Task: estimate the r²SCAN result for the (001) surface plane of YRu4P2 (yttrium ruthenium phosphide) (P4_2/mnm) (3.7 Å slab).
Answer: D(E) averaged from about 0.2 eV below to about 0.2 eV above EF 1.003 states/eV per atom

Task: estimate the optB88-vdW result for the Ba-La-Zn compound BaLa2Zn3 (P4/mmm).
Answer: D(E) averaged from about 0.2 eV below to about 0.2 eV above EF 0.875 states/eV per atom